Calculated properties

compound	case	functional	remark	result
slab model of the orthorhombic Pca21 ZrO<sub>2</sub> (011) surface (free-standing, 8 cation layers)	unpassivated film, in-plane lattice biaxially strained by -1.5%, c is the polar axis, surface names follow its pre-relaxation polarization	r²SCAN+rVV10	this method missed its lab check; the film left that phase as it relaxed, and what it became depends on the search	relative change in interlayer spacing from the bulk value for cation layers 1 and 2 (layer 1 at the positive face of the polarisation) -34.8 %; relative change in interlayer spacing from the bulk value for cation layers 2 and 3 (layer 1 at the positive face of the polarisation) 37.4 %; relative change in interlayer spacing from the bulk value for cation layers 3 and 4 (layer 1 at the positive face of the polarisation) -26.4 %; relative change in interlayer spacing from the bulk value for cation layers 4 and 5 (layer 1 at the positive face of the polarisation) 31.6 %; relative change in interlayer spacing from the bulk value for cation layers 5 and 6 (layer 1 at the positive face of the polarisation) -26.5 %; relative change in interlayer spacing from the bulk value for cation layers 6 and 7 (layer 1 at the positive face of the polarisation) 37.4 %
a free-standing (-111) film of 5 cation layers cut from monoclinic (P21/c) Hf0.5Zr0.5O2	Hf and Zr in alternate planes, with 1 H2O taken up on each face per 44 Å² cell	r²SCAN+rVV10	not checked against measurements; sensitive to the arrangement of H	interlayer relaxation between cation layers 1 and 2 relative to the bulk (numbered from the surface with the higher vacuum level) 0.4 %; interlayer relaxation between cation layers 2 and 3 relative to the bulk (numbered from the surface with the higher vacuum level) 0.5 %; interlayer relaxation between cation layers 3 and 4 relative to the bulk (numbered from the surface with the higher vacuum level) 0.5 %; interlayer relaxation between cation layers 4 and 5 relative to the bulk (numbered from the surface with the higher vacuum level) 0.3 %
unsupported 5-cation-layer HfO<sub>2</sub> (011) slab cleaved from the centrosymmetric orthorhombic Pbcn phase	pristine surface, indexed using lattice parameters 4.9, 5.7 and 5.2 Å	r²SCAN+rVV10	this method missed its lab check; it may have no barrier to the lower form; only metastable	expansion (+) or contraction (−) of the 1–2 cation layer spacing relative to bulk (numbering starts at the outermost layer, both faces averaged) -8.9 %; expansion (+) or contraction (−) of the 2–3 cation layer spacing relative to bulk (numbering starts at the outermost layer, both faces averaged) 1.2 %
anatase TiO<sub>2</sub> (001) (bulk I41/amd, free-standing slab, 6 cation layers)	2×2 slab, coverage of 3 H<sub>2</sub>O per 57 Å² on each face	r²SCAN+rVV10	not checked against measurements	expansion (+) or contraction (−) of the 1–2 cation layer spacing relative to bulk (numbering starts at the outermost layer, both faces averaged) 0.1 %; expansion (+) or contraction (−) of the 2–3 cation layer spacing relative to bulk (numbering starts at the outermost layer, both faces averaged) -0.1 %; expansion (+) or contraction (−) of the 3–4 cation layer spacing relative to bulk (numbering starts at the outermost layer, both faces averaged) 0.1 %
isolated slab of 6 cation layers cleaved from bulk α-Al<sub>2</sub>O<sub>3</sub> (corundum, R-3c) along the (11-20) plane	indexing cell 4.8 × 4.8 × 13.0 Å, biaxial strain: -2%, adsorbates: none	r²SCAN+rVV10	this method missed its lab check	expansion (+) or contraction (−) of the 1–2 cation layer spacing relative to bulk (numbering starts at the outermost layer, both faces averaged) 6.5 %; expansion (+) or contraction (−) of the 2–3 cation layer spacing relative to bulk (numbering starts at the outermost layer, both faces averaged) 0.6 %; expansion (+) or contraction (−) of the 3–4 cation layer spacing relative to bulk (numbering starts at the outermost layer, both faces averaged) -0.1 %